Calculated properties

1. GeSc2Te (R3m, no. 160), Sb_Te defect, 1 in 7: DFT-LDA (remark: doubtful: it includes the strain energy of another functional's geometry) substitution energy E_sub 1.00 eV
2. Ag3Au9Mg2Pd2 (C2, no. 5): PET-OMat-S (machine-learned potential) bulk modulus 115 GPa
3. Ca3CoRhO6 (R-3c), neutral Ca-on-Co antisite, 44-atom cell: DFT (PBEsol) net spin magnetic moment per cell 12.67 μ_B, maximum spin magnetic moment on a single atom 2.718 μ_B
4. AsCNbTi (P-6m2, no. 187), P_As defect (next to 6 Ti), 1 in 8: r²SCAN-L (remark: doubtful: it includes the strain energy of another functional's geometry) substitution energy E_sub -0.42 eV
5. HfMoO4(110) surface (I4_1/amd, no. 141), 7.0 Å film: HSE06 hybrid DFT (remark: doubtful: two programs disagree under PBEsol) surface energy 1.43 J/m2
6. Br6Cs2Np(111) surface (Fm-3m, no. 225), 12.7 Å film: r2SCAN meta-GGA maximum spin magnetic moment on a single atom 3.183 μ_B
7. γ′-Fe3NPt: PBEsol+SOC net spin moment 1.61 μB per atom; vs experiment: saturation moment per atom 1.58 μB (fcc)
8. CHf6N5(010) surface (Cmmm, no. 65), 6.8 Å film: TASK (remark: doubtful) density of states N(E) averaged over approximately EF ± 0.2 eV 0.153 states/eV per atom